Crystal, System, Method, Remark, Mean reaction energy (from zero up to this coverage) [eV], Mean reaction energy (from 8.5 per nm² up to this coverage) [eV]
initially clean (100) surface of MgO after 11.4 O per nm² have each been replaced by 2 F, "reaction O(surface) + 2 HF(g) → 2 F(surface) + H2O(g), 1.41 nm² cell", RPBE//r2SCAN+rVV10, "not checked against measurements; a rebuilt layer, which a real surface needn't reach; the slab may be too thin", -1.88, -1.47